Computed values

Within r²SCAN on r²SCAN+rVV10 geometries, a surface Ta atom (bonded to 3 N, and to N of the adsorbate; 0.1 Å above the adsorbate-free surface's top heavy atom) beside reacted SiMe2(NMe2)2 (split into C4H12NSi (on Ta) and C2H6N (on Ta)) on bare θ-TaN(0001), ending in Ta (at a coverage of 1.12/nm²) (remark: the surface is metastable, as it has a lower form; other products may be lower) is found to have a ground-state QTAIM charge of Ta of 1.02 e and a final-state partial charge on Ta from Bader analysis, including the charge of the core hole of 0.37 e.
Within TASK on r²SCAN geometries, P-doped GaN (P63mc, 6.25% of N sites substituted, 2.7×10²¹ cm⁻³) (non-SOC calculation, ordered array of neutral impurities, host at its undoped r2SCAN lattice constants) (remark: not checked against measurements) is found to have a host-band free-carrier count per dopant of 0.00.
the gas-phase dissociation MnCp(CO)2(CNMe)⁺ → Mn(CO)2(CNMe)⁺ + Cp (CNMe: methyl isocyanide) was studied in ωB97M-V//ωB97X-D3(BJ) (remark: not checked against measurements; the double hybrid and the other functionals disagree), where its dissociation energy at 0 K equals 3.33 eV.
Interstitial Re in diamond cubic Si in Fd-3m (charge 0, spin 1/2, about D2 symmetry, nucleus: Si with 4 Si at 2.35 to 2.39 Å and 1 Re at 2.72 Å, 2.72 Å from the atom with the most spin, mean of 2 alike, the lower in axial coupling's size of 2 such) was studied in DFT-HSE06, where its site spin magnetisation (Voronoi-cell integration) equals 0.004 electrons, its PAW-sphere s spin population of the atom equals -0.002 electrons, its net p-electron spin within the atom's projector augmented-wave sphere equals -0.007 electrons and its integrated d spin density inside the atomic PAW sphere equals 0.004 electrons.
The reaction HF(g) → HF(surface, split or whole) on (1-102) surface of α-Al2O3 with 12.3 HF per nm² adsorbed on the clean surface (1.22 nm^2 surface supercell) was studied in rev-vdW-DF2//r²SCAN+rVV10 (remark: not checked against measurements; a rebuilt layer, which a real surface needn't reach), where its mean energy change of the reaction on going from zero to this coverage equals -1.60 eV and its mean ΔE_rxn from 8.2 nm⁻² up to this coverage equals -0.76 eV.
Within r²SCAN on PBEsol geometries, titanium atoms randomly occupying iridium lattice sites in iridium in Fm-3m (12.0 defects per 100 lattice sites) is found to have a g(E_F), electronic density of states per atom at the Fermi level of 0.78 states/(eV atom).
the reaction Al(EtCp)(CH3)* → Al(CH3)* + (EtCp)* on Al/Ru-terminated RuAl(110) was studied in harmonic transition-state theory on r²SCAN+rVV10//rev-vdW-DF2 (remark: the same calculation in rev-vdW-DF2 missed its lab check on barriers; an adsorbate's ring lies on the surface, and has nearly left its metal; the slab's lower magnetic state isn't used), where its log₁₀ of the forward rate constant k_f (s⁻¹) at 200 °C equals 12.0, its log₁₀ of the forward rate constant k_f (s⁻¹) at 300 °C equals 12.1 and its log₁₀ of the forward rate constant k_f (s⁻¹) at 400 °C equals 12.2.
Within DD-PBE0 on HSE06 geometries, a pair made of a Be-for-Si substitution and a vanadium-for-Si substitution in 4H-silicon carbide (4H polytype, charge 0, spin 1/2, on the hexagonal site of Si and the quasi-cubic site of Si, about C1 symmetry, nucleus: Si with 4 C at 1.86 to 1.90 Å, 1.86 Å from the atom with the most spin, the 3rd highest in isotropic coupling's size of 3 such) is found to have a site spin magnetisation (Voronoi-cell integration) of 0.004 electrons.
gaseous BCl2(NC4H8) (name: dichloro(pyrrolidino)borane) was studied in B2GP-PLYP-D3(BJ)//ωB97X-D3(BJ) (remark: not checked against measurements; the ion is at best metastable), where its VDE (anion) equals 0.67 eV.
An N atom (in C8H21N2Si; bonded to H, C and Si, and to Mo of the surface; one of 2 alike) of reacted SiH2(NHtBu)2 (split into C8H21N2Si (on Mo) and H (on Mo)) on pristine Mo(110) (at a coverage of 0.65/nm²) was studied in r²SCAN+rVV10 (remark: other products may be lower), where its N-H bond distance equals 1.02 angstrom, its N-C bond distance equals 1.50 angstrom, its N-Si bond distance equals 1.80 angstrom, its r(N_ads–Mo_surf) equals 2.53 angstrom and its perpendicular height above the outermost heavy atom of the adsorbate-free substrate equals 2.6 angstrom.
Nb_Ir in a-Ir45Ta55 (arithmetic mean over sites) was studied in DFT-r2SCAN (remark: not checked against measurements; a learned potential made the glass; some hops differ from the host atom's; only 1 site gave a value; sites were chosen for an easy hop of the host's atom), where its binding energy to a neighboring Ir vacancy (positive = attractive) equals -0.10 eV.
Within DD-RSH-CAM, a Cu-for-Al substitution in Al4Sb3As in P-43m (ordered phase of the alloy) is found to have a nearest-neighbour Cu–As distance, charge state 0 of 2.39 angstrom, an off-centre displacement of the Cu atom at charge 0 of 0.16 angstrom, a nearest-neighbour Cu–As distance, charge state -1 of 2.43 angstrom, an off-centre displacement of the Cu atom at charge -1 of 0.10 angstrom, a nearest-neighbour Cu–As distance, charge state -2 of 2.42 angstrom and an off-centre displacement of the Cu atom at charge -2 of 0.07 angstrom.
monoclinic (P21/c) ZrO2 with Si on 3.12% of the cation sites and Ce on 3.12% of the cation sites (stress-free, one quasi-random Zr30SiCeO64 cell) was studied in DFT-r2SCAN (remark: not checked against measurements), where its tr(ε_∞)/3 equals 4.84.
The band of the O-H stretch of hydrogen-bonded OH bonded to Ga (one mode per cell) at the reacting site before the step O-HfCl3* + H2O → O-HfCl2(OH)* + HCl (earlier: HfCl4 binds at O-H and loses Cl as HCl) on amorphous InGaZnO4 with 6.9 OH per nm² (1.2 nm² cell) was studied in DFT-PBEsol (remark: not checked against measurements; one small patch, and a learned potential made the glass; other bonds also changed, which the equation doesn't show), where its surface-normal component of the infrared intensity per cell equals 0.2 km/mol.
Within RPBE//r²SCAN+rVV10, the Ta(110) surface carrying 6.5 adsorbed chlorine atoms per nm², with no termination before adsorption (0.92 nm^2 surface supercell) (remark: r2SCAN+rVV10 missed its lab check on level shifts) is found to have a vacuum level relative to the Fermi level of 3.91 eV and a ΔWF vs. unmodified surface of -0.72 eV.
Within RPBE-D3//r²SCAN+rVV10, adsorbed O2 on clean anatase-TiO2(001) (molecular adsorbate, areal density 0.78 nm⁻²) (remark: not checked against measurements; the real surface's reconstruction is left out; the surface is metastable, as it has a lower form) is found to have an E_ad (negative values indicate attraction to the surface) of -0.06 eV.
Within DFT-r2SCAN, a Bi-for-Cu substitution in copper dialuminide in I4/mcm (chemical potentials bounded by the elemental phases or spontaneous vacancy formation, competing compounds not considered) (remark: not checked against measurements) is found to have a solution energy of Bi under Cu-rich conditions, relative to bulk Bi of 3.70 eV and a solution energy of Bi under Al-rich conditions, relative to bulk Bi of 3.21 eV.
Within LC-ωPBE-D3(BJ)/SMD//B3LYP-D4, Si–O bond scission by the HF2⁻ ion in water for the SiH(OSiH3)2–OSiH3 cluster model of hydrogen silsesquioxane (HSQ) (3 additional explicit water molecules, 1 M etchant, associative mechanism) (remark: this method missed its lab check) is found to have a Gibbs free energy of association of the separated reactants into the reactant complex at 25 °C of 44.2 kJ/mol, a free energy of intermediate 1 (adduct) at 25 °C with respect to the separated reactants of 46.3 kJ/mol, a free energy of the second transition state (2 hydrogen transfers) with respect to the isolated reactants at 25 °C of 55.4 kJ/mol, a G_rel of intermediate 2 (adduct, 25 °C, reference: reactants at infinite separation) of 44.9 kJ/mol, a Gibbs free energy of the third intermediate (adduct) relative to the separated reactants at 25 °C of 50.0 kJ/mol and a relative Gibbs energy of TS3 (Si-O scission, 25 °C, separated reactants = 0) of 54.1 kJ/mol.
a P-site vacancy with H added, near the interface of pseudomorphic In0.5Ga0.5As on InP(001) (within InP, 2.3 Å from interface no. 1) was studied in DFT-HSE06 (remark: one site in one model; not checked against measurements), where its binding energy (positive if bound) relative to interstitial H 7.0 Å into the InP (Fermi level at the VBM of In0.5Ga0.5As) equals 0.68 eV, its binding energy (positive if bound) relative to interstitial H 7.0 Å into the InP (Fermi level at mid-gap of In0.5Ga0.5As) equals 0.68 eV and its binding energy (positive if bound) relative to interstitial H 7.0 Å into the InP (Fermi level at the CBM of In0.5Ga0.5As) equals 1.17 eV.
Within DD-PBE0 on HSE06 geometries, a Ni-for-Si substitution in sinoite (disilicon dinitride oxide) (charge -1, spin 3/2, about C1 symmetry, nucleus: Ni with 1 O at 1.78 Å and 3 N at 1.87 to 1.88 Å, part of the defect and with the most spin) (remark: not checked against measurements) is found to have a nuclear quadrupole coupling constant e²qQ/h of ⁶¹Ni of 23.2 MHz.
Within RPBE + harmonic transition-state theory on rescaled rev-vdW-DF2 geometries and vibrations, outward N diffusion at stepped Rh(211) (4 N adatoms per cell (5.6 nm⁻²), the most weakly bound one resurfacing from its preferred site at most 2.15 Å deep to its preferred surface site while the rest remain adsorbed) (remark: not checked against measurements) is found to have a log₁₀ rate constant (s⁻¹) at 200 °C of 11.0, a log₁₀ rate constant (s⁻¹) at 300 °C of 11.3 and a log₁₀ rate constant (s⁻¹) at 400 °C of 11.6.
Within PBEsol on HSE06 geometries, a pair made of a Cl-for-O substitution and an Y-for-Zr substitution in m-zirconia (charge +1, spin 1/2, on the O site with 3 Zr at a mean 2.09 Å, about C1 symmetry, nucleus: Cl with 2 O at 2.37 to 2.70 Å, 3 Zr at 2.47 to 3.03 Å and 1 Y at 2.74 Å, part of the defect, 2.37 Å from the atom with the most spin) (remark: this charge is never the stable one) is found to have a site spin magnetisation (Voronoi-cell integration) of 0.166 electrons.
Within RPBE//rev-vdW-DF2, SiH3SiHSiH3 on Si-precovered (14.4 Si/nm²) Ru/Si-terminated CsCl-type RuSi(110) (cell cross-section 0.97 nm^2) (remark: the same calculation in rev-vdW-DF2 missed its lab check on clean surfaces; the surface itself rearranges; a bond is so stretched that an adsorbate may be little more than its pieces; an adsorbed state may be short-lived; the clean surface was searched harder than the layer) is found to have a change in adsorbate binding energy from the clean surface (positive = weakened, negative = strengthened) of 1.83 eV.
A hydroxyl's O at interstitial H (charge +1) in amorphous In-Ga oxide (In:Ga = 1:5) was studied in r²SCAN with a full core hole (remark: such values missed their lab check; a learned potential made the glass; some sites include a lasting rearrangement of the glass), where its shift in the centre of gravity of the O K-edge absorption with respect to the same atom in the absence of the defect, mean across the 9 sites with 1 In and 1 Ga bonded neighbours equals 0.93 eV and its shift in the centre of gravity of the O K-edge absorption with respect to the same atom in the absence of the defect, mean across the 4 sites with 1 In and 2 Ga bonded neighbours equals 0.82 eV.